First-principles data

Within PBE+D3(BJ), ordered Mg$_{0.2}$Zn$_{0.6}$Cd$_{0.2}$O in Cm (remark: doubtful: it includes the strain energy of another functional's geometry) is found to have an E$_{mix}$ (ref. MgZn$_4$O$_5$ and MgCd$_4$O$_5$, both Cm) of 6.940 meV per atom.